## In₃BP₂As₂ (space group Cm, no. 8)
GFN1-xTB (tight binding) results
minimum optical phonon frequency ω_min at the Γ point (imaginary modes negative): -193.6 cm^-1

## AlGa₂InSe₆ (space group R3, no. 146), biaxially strained by +0.8% in the (0001) plane
PET-MAD-S 1.6 (machine-learned potential) results
volume per atom: 23 Å3/atom